Computed values

Cs2Pb2Sn2O7 (space group P-3m1) was studied in r2SCAN+rVV10, where its volume equals 22.2 Å³ per atom.
Within GGA-PBEsol, cubic Ag4O (silver oxide) (space group P-43m, cubic) is found to have a phonon-limited resistivity at 300 K along the best direction of 49.32 μΩ cm, a ratio of the highest to the lowest resistivity by direction of 1.00 and a resistivity at 300 K of a square wire 8 nm wide of 133.9 μΩ cm.